## Mn6 Mo2 P3 (Pmmn)
r2SCAN results
formation energy: -0.42 eV/atom

## Sc(NO3)3·5H2O (P-1)
r2SCAN+rVV10 results
formation energy: -1.07 eV/atom

## Sr2ZrSe4 (Pbam)
r2SCAN+rVV10 results
formation energy: -2.00 eV/atom

## Ba3 Nb2 Np1 O9 (P-3m1)
r2SCAN results
formation energy: -3.18 eV/atom

## HfIrPtCu (Pmmm)
r2SCAN results
formation energy: -0.80 eV/atom

## CaCePa2O8 (I-4m2)
r2SCAN results
formation energy: -3.84 eV/atom

## C4H4B2N20 (P-1)
r2SCAN+rVV10 results
formation energy: 0.24 eV/atom

## I5 Rb2 Tl3 (C2/m)
r2SCAN+rVV10 results
formation energy: -1.07 eV/atom

## Au1 Na1 Se3 U1 (Cmcm)
r2SCAN+rVV10 results
formation energy: -1.12 eV/atom

## B4 Nb1 Sc1 (P6/mmm)
r2SCAN results
formation energy: -0.94 eV/atom

## Cs2RbTiF6 (P-1)
r2SCAN+U results
formation energy: -3.36 eV/atom

## C14H16FeN2O6 (P21/c)
r2SCAN+rVV10 results
formation energy: -0.41 eV/atom

## Cr1 In1 Te2 (R-3m)
r2SCAN+rVV10 results
formation energy: -0.37 eV/atom

## Br8 Co1 Li6 (Fm-3m)
r2SCAN+U results
formation energy: -1.53 eV/atom

## Ca2 Ge4 Mg1 Zn3 (P-4m2)
r2SCAN results
formation energy: -0.41 eV/atom

## As1 Cl12 Pu7 (R-3)
r2SCAN+U results
formation energy: -2.17 eV/atom

## Ba1 Ca1 F7 W1 (P21/c)
r2SCAN+U results
formation energy: -3.53 eV/atom

## Cs2 H3 Rb1 (P-3m1)
r2SCAN+rVV10 results
formation energy: -0.28 eV/atom

## Pt3 Th7 (P63mc)
r2SCAN results
formation energy: -0.80 eV/atom

## Sr3 Zn11 (Immm)
r2SCAN results
formation energy: -0.21 eV/atom

## Au8 In2 Mn1 (Immm)
r2SCAN results
formation energy: -0.18 eV/atom

## Li2 Pb1 Te4 Th1 (P2/m)
r2SCAN+rVV10 results
formation energy: -1.07 eV/atom

## MgMnAu2 (Fm-3m)
r2SCAN results
formation energy: -0.46 eV/atom

## Ag3 Ba2 Ga1 Zn4 (P-4m2)
r2SCAN results
formation energy: -0.23 eV/atom